DFT results

1. a-HfO$_2$ with a surface OH coverage of 6.7 per nm², reaction Hf(NEtMe)4 → HfC12H32N4(H)* (in which the surface's O-H bond parts, with what it took from the surface in brackets; Hf(NEtMe)4 = tetrakis(ethylmethylamido)hafnium) at a full inhibitor layer of acetylacetone (enol) (bound by Hacac + OH* → C5H7O2* + H2O; 3.3 per nm²), less one molecule per cell,, supercell area of 1.19 nm²: ωB97M-V//r2SCAN+rVV10 (remark: not checked against measurements; crowded by its periodic images; one patch of a glass that a learned potential made) reaction barrier from the adsorbed state 1.15 eV
2. gas-phase reaction Al(CH3CH2CH2CH2)(CH3)2 → Al(C2H5)(CH3)2 + C2H4: transition-state theory on ωB97M(2)//PBE0-D3(BJ) with Lindemann falloff (remark: the same calculation in ωB97M-V missed its lab check on main-group rates) log10 of the rate constant in s⁻¹ at 300 °C in 100 Pa of N$_2$ -2.6
3. fluorinated wurtzite ZnO(10-10), with 11.9 F per nm², reaction Zn(NH2)2* → Zn vacancy + Zn(NH2)2(g) at a top Zn atom (originally bonded to 4 F and 1 O), 1.34 nm² cell: ωB97M-V//r2SCAN+rVV10 (remark: not checked against measurements; the surface is metastable, as it has a lower form) E$_{des}$(etch product) 3.41 eV
4. sublimation Cu2(C10H21N2)2(s) → Cu2(C10H21N2)2(g) (C10H21N2 has SMILES CCC(C)N=C(C)[N-]C(C)CC), molecular crystal in C2/c with Z = 2 in the primitive cell, ordered approximant of a disordered structure: PBE0-D4//rev-vdW-DF2 (remark: the same calculation in rev-vdW-DF2 missed its lab check on differences between like compounds; the crystal's structure is less sure, from a coarse mesh) static-lattice sublimation energy 115.8 kJ mol⁻¹, ΔH$_{subl}$ at T = 298 K 115.2 kJ mol⁻¹, D4 dispersion correction to the static sublimation energy 148.2 kJ mol⁻¹
5. clean p(2×2)-reconstructed Si$_{0.5}$Ge$_{0.5}$(100) surface with asymmetric dimers, surface Si atom (bonded to Si and 2 Ge, and to C of the adsorbate; 0.5 Å below the adsorbate-free surface's top heavy atom) beside reacted AlMe3 (split into C2H6Al (on Ge and Si) and CH3 (on Si)), at a coverage of 0.82/nm²: PBEsol ΔSCF on r2SCAN+rVV10 geometries (remark: its lab check passed, but had no case like this; one random arrangement of the alloy; other products may be lower) BE(Si 2p3/2) relative to E$_{vac}$ of the surface prior to adsorption (single-line experimental calibration) 104.78 eV, XPS chemical shift of Si 2p3/2 from the substrate component 0.49 eV
6. the gas-phase dissociative electron attachment e⁻ + c-C3F6O → C2F3O⁻ (SMILES F[C]1OC1(F)F) + CF3, parent molecule: hexafluoropropylene oxide: PBE0-D3(BJ)//ωB97X-D3(BJ) (remark: not checked against measurements) thermochemical reaction threshold ΔE(0 K) 1.86 eV
7. the gas-phase dissociative electron attachment e⁻ + PH2(SiH3) → PH2 + SiH3⁻: r2SCAN-D4//ωB97X-D3(BJ) (remark: not checked against measurements) thermochemical reaction threshold ΔE(0 K) 1.55 eV
8. EI fragmentation SiCl(NH$_2$)$_2$ + e⁻ → [NH$_2$]⁺ + SiCl(NH$_2$) + 2e⁻ (gas phase): B2GP-PLYP-D3(BJ)//ωB97X-D3(BJ) (remark: not checked against measurements) thermochemical reaction threshold ΔE(0 K) 13.60 eV
9. amorphous Si$_3$N$_4$ surface with 4.3 NH$_2$ nm⁻² and 4.3 NH nm⁻², inhibitor layer of benzotriazole (bound by benzotriazole + NH2* → C6H4N3* + NH3), supercell area of 1.16 nm²: optB88-vdW//r2SCAN+rVV10 (remark: r2SCAN+rVV10 missed its lab check on layers' densities and losses; one patch of a glass that a learned potential made; the slab has a lower form) θ$_{sat}$, until sites run out or further molecules gain over 0.6 eV less than the first 3.4 molecules per nm²
10. bare Ru(0001) slab, reaction MoCl5 → MoCl4* + Cl* at a full inhibitor layer of ethanol (bound by EtOH → C2H5O* + ½ H2; 5.7 per nm²), less one molecule per cell,, 1.57 nm² surface unit cell, gas-phase pressure of 10 Pa: transition-state theory on optB88-vdW//r2SCAN+rVV10 (remark: not checked against measurements; an unconfirmed saddle; the inhibitors move aside, over an unknown barrier; the product can fall back, so it assumes a further step that takes 1 s; with estimated vibrations) log10(r$_{net}$ / s⁻¹) per site at 250 °C, competing reactions neglected -5.0, log10(r$_{net}$ / s⁻¹) per site at 400 °C, competing reactions neglected -3.8, log10(r$_{net}$ / s⁻¹) per site at 550 °C, competing reactions neglected -2.9
11. gaseous Zn(vinyl)2: PBE0-D3(BJ) Zn-C bond length (central atom to ligand) 1.910 Å, intrinsic atomic orbital charge on the central Zn 1.20 e, net Bader charge on the Zn center 0.86 e
12. Al [Fm-3m], in biaxial tension in (100), equal strains in the plane, free along its normal: RPBE average biaxial true stress at 9.4% equibiaxial strain 5.93 GPa, average biaxial true stress at 10% equibiaxial strain 5.62 GPa